{"compound": "diamond cubic Si", "system": "point defect Ir_Si, charge 0, spin 1/2, about C3v symmetry, nucleus: Ir with 4 Si at 2.31 to 2.34 Å, part of the defect and with the most spin", "method": "DFT-HSE06", "remark": "transition-metal guests' couplings missed their lab check; much of the isotropic part may be the PAW potential's error; the PAW potential made test molecules' isotropic parts too large; the orbital term is left out, and may be large; the isotropic part lacks core polarization; in a test radical the isotropic part was over 25% off the all-electron value", "isotropic ¹⁹³Ir hyperfine coupling a [MHz]": -14.9}